When PdRhFe in #129 is calculated with DFT (r2SCAN), the N(E) within ~0.2 eV of E_F is 0.923 states/eV per atom, the spin polarisation near the Fermi level is -17.23 % and the max. atomic spin moment m_s is 3.207 μB.